r2SCAN+rVV10 gives MoNbCo2S6 (P-3m1, no. 164) a density of 5.05 g/cm³, an energy above competing phases of 46 meV/atom, a cohesive energy of 4.98 eV/atom and a states at Fermi level of 0.16 per eV per atom.
hybrid DFT (HSE06) predicts that LaMn3Cr4O12 (Im-3) has a computed least direct gap of 3.37 eV.
r2SCAN+rVV10 predicts that Zn3O2Se (P3) has a volume of 14.9 Å³/atom.
DFT (r2SCAN) gives MnCoIr2 (P4/mmm) a largest atomic moment of 3.42 μB, a magnetisation of 0.09 T and a size of the spin polarisation at Fermi level of 49 %.
DFT (r2SCAN) gives KClO3 (P-43m, no. 215) an electronic permittivity by r2SCAN of 1.90.
DFT (r2SCAN) gives SnMn3Ti3Ge2 (P-62m, no. 189) an energy of formation of -0.44 eV/atom.
DFT (r2SCAN) gives Nb6Si (C2/m, no. 12) an energy of formation of -0.21 eV/atom.
DFT (r2SCAN) predicts that GeMoO4 (P21) has an energy of formation of -1.95 eV/atom.
DFT (r2SCAN) predicts that GaIn2Mg (Cmce, no. 64) has a density of 5.89 g/cm³, an energy above competing phases of 37 meV/atom, a cohesive energy of 2.41 eV/atom and a states at Fermi level of 0.31 per eV per atom.
r2SCAN+rVV10 gives Ti3CoSe6S2 (C2/m, no. 12) a shear modulus of 20 GPa and a Young's modulus of 51 GPa.
DFT (r2SCAN) predicts that AlRh4FeSc2B2 (P4/mmm, no. 123) has a volume of 13.8 Å³/atom.
r2SCAN+rVV10 gives Sc4Ge4NO2F27 (P1, no. 1) a volume of 14.3 Å³/atom.
r2SCAN+rVV10 predicts that P2O2Te (P1) has a density of 3.87 g/cm³, an energy above competing phases of 58 meV/atom and a cohesive energy of 4.21 eV/atom.
r2SCAN+rVV10 gives HfO(NO3)2 (Pbcn) a net moment of 0.00 μB/atom.
r2SCAN+DMFT at 600 K with a fixed double counting, paramagnetic predicts that Ga9Mn12Nb4Zr2C9 (C2/m, no. 12) (double counting: fixed, bands: r2scan, kelvin: 600) has a paramagnet's gap by DMFT of 0.0 eV, a paramagnet's largest lasting local moment along one axis by DMFT of 0.83 μB and a largest instantaneous local moment along one axis by DMFT of 2.13 μB.
When MnFe2O4 (Fd-3m) is measured, the formation enthalpy is -1229 kJ/mol (298 K). r2SCAN+U gives MnFe2O4 (Imma) an energy of formation of -1.80 eV/atom.